transition-state theory on ωB97M-V//r2SCAN+rVV10 run on methylated a-SiO2 representing SiOCH, with surface densities of 2.8 nm⁻² for Si-CH3 and 1.4 nm⁻² for OH, reaction O-H* + SiH3(NiPr2) → O-SiH2(NiPr2)* + H2 (SiH3(NiPr2) = (diisopropylamino)silane), 1.45 nm² cell, gas at 10 Pa (remark: r2SCAN+rVV10 missed its lab check on sticking probabilities; one patch of a glass that a learned potential made; the slab may have a lower form; with estimated vibrations) finished: log10 of the site-normalised net rate (s⁻¹) at 150 °C, parallel reactions not considered = -13.8, log10 of the site-normalised net rate (s⁻¹) at 250 °C, parallel reactions not considered = -11.7, log10 of the site-normalised net rate (s⁻¹) at 350 °C, parallel reactions not considered = -10.3, log10 of the site-normalised net rate (s⁻¹) at 450 °C, parallel reactions not considered = -9.2
transition-state theory on optB88-vdW//r2SCAN+rVV10 run on β-Si3N4(0001) with 6.0 OH and 6.0 NH per nm², reaction RuCpEt(CO)2 → Ru(C5H5)Et(CO)* + CO (RuCpEt(CO)2 = dicarbonyl(cyclopentadienyl)(ethyl)ruthenium), 1.50 nm² cell, gas at 10 Pa (remark: r2SCAN+rVV10 missed its lab check on sticking probabilities; the slab has a lower form; with estimated vibrations) finished: log10 of the site-normalised net rate (s⁻¹) at 150 °C, parallel reactions not considered = -16.2, log10 of the site-normalised net rate (s⁻¹) at 250 °C, parallel reactions not considered = -13.3, log10 of the site-normalised net rate (s⁻¹) at 350 °C, parallel reactions not considered = -11.4, log10 of the site-normalised net rate (s⁻¹) at 450 °C, parallel reactions not considered = -9.9